DFT results

Calculations on a N substitutional on O adjacent to an Al substitutional on La (N_{O}–Al_{La}) in A-type La2O3 (charge 0, spin 1/2, on the O site with 6 La at a mean 2.73 Å, about Cs symmetry, nucleus: La with 6 O at 2.36 to 2.85 Å and 1 N at 2.75 Å, 2.75 Å from the atom with the most spin, mean of 2 alike) with PBEsol on HSE06 geometries (remark: this charge is never the stable one; the isotropic part lacks core polarization) yield an isotropic HFCC for lanthanum-139 of -13.6 MHz and a lanthanum-139 axial hyperfine parameter b (with A∥ = a + 2b) of -1.33 MHz. With PBEsol on HSE06 geometries, we obtain for an interstitial H atom adjacent to a La substitutional on Hf (H_{i}–La_{Hf}) in ferroelectric orthorhombic HfO2 (charge -1, spin 1/2, about C1 symmetry, nucleus: La with 8 O at 2.26 to 3.02 Å and 1 H at 2.34 Å, part of the defect, 2.34 Å from the atom with the most spin) (remark: this charge is never the stable one; the electron may be partly the host's own; the isotropic part lacks core polarization) an isotropic HFCC for lanthanum-139 of -6.55 MHz and a lanthanum-139 axial hyperfine parameter b (with A∥ = a + 2b) of 4.34 MHz.